First-principles data

Crystal  System  Method  Bond length Ir-O [Å]  Shortest bond length Ir-Ir [Å]  Longest bond length Ir-Ir [Å]  Bond length Ir-Zr (to the adsorbate) [Å]
p(2×2)-O/Ir(111) (0.25 ML, fcc hollow)  surface Ir atom (bonded to O and 9 Ir, and to Zr of the adsorbate; 1.2 Å below the adsorbate-free surface's top heavy atom) beside intact adsorbed ZrCl4, coverage 0.98 per nm²  r²SCAN+rVV10  2.12  2.62  2.85  2.80